Calculated properties

TaMnCrS6 (Cm) was studied in HSE06 hybrid DFT (remark: doubtful: it includes the strain energy of another functional's geometry), where its ΔE_mix vs. C2/m TaMn2S6 and C2/m TaCr2S6 equals -69.68 meV/atom.